The reaction Ru(EtCp)2 → C14H17Ru* + H* (by C-H scission; Ru(EtCp)2 = bis(ethylcyclopentadienyl)ruthenium) at a full inhibitor layer of (dimethylamino)trimethylsilane (bound by SiMe3(NMe2) → SiC5H14N* + ½ H2; 2.0 per nm²), less one molecule per cell, on clean Cu(100) (at a gas pressure of 10 Pa, in a 1.01 nm² simulation cell) was studied in transition-state theory on rev-vdW-DF2//r2SCAN+rVV10 (remark: not checked against measurements; assumes that the H is carried off; crowded by its periodic images; with estimated vibrations), where its log10 of the net rate per site in s⁻¹, ignoring competing reactions (150 °C) equals -3.6, its log10 of the net rate per site in s⁻¹, ignoring competing reactions (250 °C) equals -3.0 and its log10 of the net rate per site in s⁻¹, ignoring competing reactions (350 °C) equals -2.6.
Within transition-state theory on r2SCAN+rVV10, the reaction [C8H17S]* + HfCp(NMe2)3 → NMe2* + [C8H17S]Hf(C5H5)(NMe2)2 (HfCp(NMe2)3 = (cyclopentadienyl)tris(dimethylamido)hafnium) at a full inhibitor layer of 1-octanethiol (bound by OctSH → C8H17S* + ½ H2; 5.7 per nm²), less one molecule per cell, on bare Ru(0001) (1.57 nm² cell, gas at 10 Pa) (remark: not checked against measurements; from a constrained structure, not a true saddle; the final products' energy is unknown; the reference layer relaxed to a lower form; with estimated vibrations) is found to have a log10 of the net rate per site in s⁻¹, ignoring competing reactions (150 °C) of -65.3, a log10 of the net rate per site in s⁻¹, ignoring competing reactions (250 °C) of -54.1 and a log10 of the net rate per site in s⁻¹, ignoring competing reactions (350 °C) of -46.5.
Within transition-state theory on r2SCAN+rVV10, the reaction O-H* + Hf(NMe2)4 → O-Hf(NMe2)3* + HNMe2 (Hf(NMe2)4 = tetrakis(dimethylamido)hafnium) at a full inhibitor layer of CF3C2H4SH (bound by CF3C2H4SH + OH* → C3H4SF3* + H2O; 3.3 per nm²) on amorphous HfO₂ film surface with an areal OH density of 6.7/nm² (at a gas pressure of 10 Pa, in a 1.19 nm² simulation cell) (remark: not checked against measurements; an unconfirmed saddle; one patch of a glass that a learned potential made; the separated products may be too high; with estimated vibrations) is found to have a log10 of the net rate per site in s⁻¹, ignoring competing reactions (150 °C) of -6.3, a log10 of the net rate per site in s⁻¹, ignoring competing reactions (250 °C) of -6.6 and a log10 of the net rate per site in s⁻¹, ignoring competing reactions (350 °C) of -6.9.
The reaction Hf(NMe2)4 → C8H23HfN4* + H* (by C-H scission; Hf(NMe2)4 = tetrakis(dimethylamido)hafnium) at a full inhibitor layer of (tert-butyl)(dimethylamino)dimethylsilane (bound by SiMe2(tBu)(NMe2) → SiC8H20N* + ½ H2; 2.0 per nm²) on clean W(110) (at a gas pressure of 10 Pa, in a 1.48 nm² simulation cell) was studied in transition-state theory on rev-vdW-DF2//r2SCAN+rVV10 (remark: not checked against measurements; a product has no bond to the surface, and might desorb; assumes that the H is carried off; the inhibitors move aside, over an unknown barrier; with estimated vibrations), where its log10 of the net rate per site in s⁻¹, ignoring competing reactions (150 °C) equals -28.5, its log10 of the net rate per site in s⁻¹, ignoring competing reactions (250 °C) equals -24.4 and its log10 of the net rate per site in s⁻¹, ignoring competing reactions (350 °C) equals -21.5.
Within transition-state theory on optB88-vdW//r2SCAN+rVV10, the reaction O-H* + Ru(C6H6)(chd) → O-Ru(C6H6)(chd·H)* (Ru(C6H6)(chd) = (benzene)(1,3-cyclohexadiene)ruthenium) on β-Si₃N₄(0001) slab carrying 6.0 OH and 6.0 NH surface groups per nm² (at a gas pressure of 10 Pa, in a 1.50 nm² simulation cell) (remark: r2SCAN+rVV10 missed its lab check on sticking probabilities; a lower path may exist; the product can fall back, so it assumes a further step that takes 1 s; the saddle may be that of another motion; the slab has a lower form) is found to have a log10 of the net rate per site in s⁻¹, ignoring competing reactions (150 °C) of -12.6, a log10 of the net rate per site in s⁻¹, ignoring competing reactions (250 °C) of -13.1, a log10 of the net rate per site in s⁻¹, ignoring competing reactions (350 °C) of -13.4 and a log10 of the net rate per site in s⁻¹, ignoring competing reactions (450 °C) of -13.6.
Within transition-state theory on optB88-vdW//r2SCAN+rVV10, the reaction O-H* + HfCl4 → O-HfCl3* + HCl at a full inhibitor layer of (dimethylamino)dimethyl(3,3,3-trifluoropropyl)silane (bound by SiMe2(C2H4CF3)(NMe2) + H* → SiC5H10F3* + C2H7N; 2.1 per nm²), less one molecule per cell, on amorphous SiO2 with 4.1 OH per nm² (1.45 nm² cell, gas at 10 Pa) (remark: not checked against measurements; one patch of a glass that a learned potential made; the slab has a lower form; with estimated vibrations) is found to have a log10 of the net rate per site in s⁻¹, ignoring competing reactions (150 °C) of 4.1, a log10 of the net rate per site in s⁻¹, ignoring competing reactions (250 °C) of 3.7 and a log10 of the net rate per site in s⁻¹, ignoring competing reactions (350 °C) of 3.1.
Within transition-state theory on optB88-vdW//r2SCAN+rVV10, the reaction [C8H17S]* + MoO2Cl2 → Cl* + [C8H17S]MoO2Cl* at a full inhibitor layer of 1-octanethiol (bound by OctSH → C8H17S* + ½ H2; 5.6 per nm²), less one molecule per cell, on clean TiN(100) surface (at a gas pressure of 10 Pa, in a 1.78 nm² simulation cell) (remark: not checked against measurements; from a constrained structure, not a true saddle; in the adsorbed product the ligand only bridges to the surface; other bonds change too; the reference layer relaxed to a lower form; the top may be a constrained point on the way into the layer; the top of the way in, as none of the reaction's own was located; with estimated vibrations) is found to have a log10 of the net rate per site in s⁻¹, ignoring competing reactions (250 °C) of -1.4, a log10 of the net rate per site in s⁻¹, ignoring competing reactions (400 °C) of -1.2 and a log10 of the net rate per site in s⁻¹, ignoring competing reactions (550 °C) of -1.3.
Within transition-state theory on HSE06-D3(BJ)//r2SCAN+rVV10, the reaction [C2H3O2]* + Mo(PhEt)2 → [C2H3O2]Mo(PhEt)* + PhEt (Mo(PhEt)2 = bis(ethylbenzene)molybdenum) at a full inhibitor layer of acetic acid (bound by AcOH + OH* → C2H3O2* + H2O; 5.4 per nm²), less one molecule per cell, on amorphous Al₂O₃ film surface with an areal OH density of 7.2/nm² (at a gas pressure of 10 Pa, in a 1.11 nm² simulation cell) (remark: not checked against measurements; a higher saddle may lie on the way; an unconfirmed saddle; one patch of a glass that a learned potential made; the reference layer relaxed to a lower form; the slab has a lower form; with estimated vibrations) is found to have a log10 of the net rate per site in s⁻¹, ignoring competing reactions (150 °C) of -13.2.
Within transition-state theory on rev-vdW-DF2//r2SCAN+rVV10, the reaction Si-H* + Hf(NEtMe)4 → Si-Hf(NEtMe)3* + HNEtMe (Hf(NEtMe)4 = tetrakis(ethylmethylamido)hafnium) on 4H-SiC(0001) slab with every top-layer silicon atom terminated by one hydrogen atom (at a gas pressure of 10 Pa, in a 1.56 nm² simulation cell) (remark: this method missed its lab check on sticking probabilities; a lower path may exist; on the hexagonally stacked one of this polytype's two terraces; the saddle may be that of another motion) is found to have a log10 of the net rate per site in s⁻¹, ignoring competing reactions (150 °C) of -20.1, a log10 of the net rate per site in s⁻¹, ignoring competing reactions (250 °C) of -17.2, a log10 of the net rate per site in s⁻¹, ignoring competing reactions (350 °C) of -15.3 and a log10 of the net rate per site in s⁻¹, ignoring competing reactions (450 °C) of -13.8.
The reaction Si-H* + MoO2Cl2 → Si-Cl* + MoHO2Cl on H-terminated Si(110) (one H per top-layer Si atom) (at a gas pressure of 10 Pa, in a 1.25 nm² simulation cell) was studied in transition-state theory on rev-vdW-DF2//r2SCAN+rVV10 (remark: this method missed its lab check on sticking probabilities), where its log10 of the net rate per site in s⁻¹, ignoring competing reactions (150 °C) equals -12.2.